Task: estimate the DFT (r2SCAN) result for Nb12Al3Sn in Pmmm.
Answer: nearest neighbours (Nb–Nb) 2.49 Å, nearest neighbours (Nb–Al) 2.86 Å and nearest neighbours (Nb–Sn) 2.95 Å

Task: estimate the DFT (r2SCAN) result for Y10Al3Bi3 in P-62m.
Answer: nearest neighbours (Y–Al) 3.07 Å, nearest neighbours (Y–Bi) 3.09 Å and nearest neighbours (Y–Y) 3.13 Å